Computed values

As₂Ru₂Sr (space group I4/mmm, No. 139), crystal structure from r2SCAN
functional: LAK + Boltzmann transport with a constant mean free path
remark: the same calculation in r2SCAN missed its lab check; the mean Hall coefficient's sign depends on the scattering that is assumed
apparent carrier density 1/(e·abs(⟨R_H⟩)) at 295 K: 4.52 ×10²² cm⁻³
μ_Hall/ℓ (T = 295 K, MFP ℓ in nm): 0.614 cm²/(V s)

low-density amorphous InGaZnO₄ (5.24 g/cm³), O atom (bonded to 1 In and 2 Zn at 1.86 to 2.05 Å), non-defective cell, melt-quench realization 3
functional: HSE06 on r²SCAN geometries
remark: such values missed their lab check; a learned potential made the glass
electric quadrupole coupling constant C_Q of the O-17 nucleus: 4.64 MHz

indium gallium oxide (amorphous, 1 In per 1 Ga), O atom (bonded to 2 In and 2 Ga at 1.93 to 2.15 Å), non-defective cell, melt-quench realization 1
functional: HSE06 on r²SCAN geometries
remark: such values missed their lab check; a learned potential made the glass
electric quadrupole coupling constant C_Q of the O-17 nucleus: -1.91 MHz

gaseous Hf(NMe2)(OEt)⁻, doublet, anion of: (dimethylamido)(ethoxo)hafnium
functional: ωB97X-D3(BJ)
remark: more diffuse functions might bind the anion more
ZPE: 4.076 eV

rutile TiO₂ with 2 Ga_Ti and 1 V_O per 24-f.u. cell, lowest arrangement found, stress-free, space group Amm2, the ideal rutile cell's axes a ≤ b
functional: PBEsol on r²SCAN+rVV10 geometries
remark: this method missed its lab check
ε_∞ along a: 6.85
clamped-ion permittivity along the b axis: 6.85
c-axis electronic dielectric constant: 8.20

the gas-phase reaction Cr(CO)5(PF3) → Cr(CO)5 + PF3
functional: a collision-limit estimate on ωB97M-V//PBE0-D3(BJ)
remark: not checked against measurements
upper bound on log10(k∞/s⁻¹) at 200 °C: 0.6
upper bound on log10(k∞/s⁻¹) at 300 °C: 3.8
upper bound on log10(k∞/s⁻¹) at 400 °C: 5.9

clean Mo(110) surface, reaction [C4H7O]* + HfCl4 → Cl* + [C4H7O]HfCl3* at a full inhibitor layer of butanal (bound by butanal → C4H7O* + ½ H2; 5.9 per nm²), 1.54 nm² slab cell, gas phase at 10 Pa
functional: transition-state theory on optB88-vdW//r²SCAN+rVV10
remark: not checked against measurements; a higher saddle may lie on the way; an unconfirmed saddle; the product can fall back, so it assumes a further step that takes 1 s; with estimated vibrations
log10 of the net turnover frequency in s⁻¹ at 150 °C, neglecting competing reactions: -15.2
log10 of the net turnover frequency in s⁻¹ at 250 °C, neglecting competing reactions: -14.8
log10 of the net turnover frequency in s⁻¹ at 350 °C, neglecting competing reactions: -14.5

clean monoclinic ZrO₂(1̄11) surface, surface Zr atom (bonded to 6 O, and to Si of the adsorbate; 0.9 Å below the adsorbate-free surface's top heavy atom) beside reacted Si2H6 (split into SiH3 (on O) and SiH3 (on Zr)), surface coverage 0.75 nm⁻²
functional: r²SCAN ΔSCF on r²SCAN+rVV10 geometries
remark: its lab check passed, but had no case like this; other products may be lower; less sure for a transition metal in a compound
Zr 3d5/2 core-level shift with respect to the substrate line: -0.41 eV
initial-state part of BE(Zr 3d5/2) − BE(substrate Zr 3d5/2): -0.24 eV
final-state contribution to the Zr 3d5/2 core-level shift relative to the substrate peak: -0.17 eV

GaSb, Co atom occupying a Ga lattice site
functional: r²SCAN+rVV10
net atomic charge of Co from Bader analysis, defect charge state 0: 0.20 e
net atomic charge of Co from Bader analysis, defect charge state -1: 0.24 e

gaseous NbCl3, name: niobium trichloride
functional: ωB97M-V without VV10//ωB97X-D3(BJ)
remark: not checked against measurements
average static electronic dipole polarizability: 13.2 Å^3

a-Si₃N₄ surface bearing 4.3 NH₂ groups and 4.3 NH groups per nm², WCl5 adsorbed on a full inhibitor layer of acetylacetone (enol) (bound by Hacac + NH2* → C5H7O2* + NH3; 3.4 per nm²), slab cell with a surface area of 1.16 nm²
functional: transition-state theory on rev-vdW-DF2//r²SCAN+rVV10
remark: not checked against measurements; one patch of a glass that a learned potential made; the slab has a lower form; with estimated vibrations
Arrhenius parameter E_a of molecular desorption at 400 °C: 1.55 eV
lg(k_des/s⁻¹), molecular desorption, T = 250 °C: 4.0
lg(k_des/s⁻¹), molecular desorption, T = 400 °C: 7.3
lg(k_des/s⁻¹), molecular desorption, T = 550 °C: 9.4

polar orthorhombic (Pca21) Hf₀.₅Zr₀.₅O₂ with La on 6.25% of the cation sites and Ta on 6.25% of the cation sites, fully relaxed, one Hf₁₄Zr₁₄La₂Ta₂O₆₄ SQS, uniform switching through the tetragonal P4_2/nmc structure
functional: PBEsol
remark: the same calculation in r2SCAN+rVV10 missed its lab check; real films switch at far lower fields
intrinsic coercive field from the maximum slope of the switching path, forward: 10.3 MV/cm
intrinsic coercive field from max. dE/dP along the path, backward switching: 12.2 MV/cm

the aqueous cleavage of the Si-Si bond of Si(SiH3)(OH)F-SiH3 (a cluster model of silicon) by OH⁻, 3 further explicit waters, etchant at 1 mol/L, associative path
functional: ωB97M-V/SMD//B3LYP-D4
remark: this method missed its lab check
electronic energy of the exit-channel complex relative to the separated-reactant asymptote: -200.3 kJ mol⁻¹

4H-SiC (P63mc) with N on 2.78% of the C sites (1.3×10²¹ cm⁻³), periodic array of neutral dopants, site beside 4 Si (hexagonal), at the undoped r2SCAN lattice, site symmetry 3m, no spin-orbit coupling
functional: r2SCAN
remark: not checked against measurements; another form is close in energy, and other methods may prefer it
rigid-band Fermi level above the CBM of the pristine host at the same electron density: 0.378 eV
rigid-band DOS at E_F of the host at the same n-type carrier concentration: 7.7e+21 per eV per cm³

gaseous Cu(NMe2), name: (dimethylamido)copper
functional: ωB97M-V//ωB97X-D3(BJ)
N 2p character of the orbital vacated on vertical ionization: 68 %
H 1s character of the orbital vacated on vertical ionization: 16 %
Cu 3d character of the orbital vacated on vertical ionization: 5 %
Cu 4s character of the orbital vacated on vertical ionization: 4 %
RMS radius of the orbital vacated by vertical ionization: 1.6 Å

AlN, Sn atom occupying an Al lattice site, spin-polarized, total moment 1 μB at charge state 0 and 0 μB at charge state -1
functional: DD-r²SCAN
remark: one charge is never the lowest (negative U)
mass-weighted displacement ΔQ between charge states 0 and -1: 3.75 amu^½ Å
maximum displacement of any atom between the q = 0 and q = -1 geometries: 0.64 Å